LuScO₃ (lutetium scandium oxide) [R3m]
functional: rev-vdW-DF2
remark: doubtful: the cell isn't fully relaxed
volume per atom: 13.2 Å^3/atom

IrAg₂CuAl₂ intermetallic [P4̄m2]
functional: MACE-MPA-0 (machine-learned potential)
volume per atom: 18.2 Å^3/atom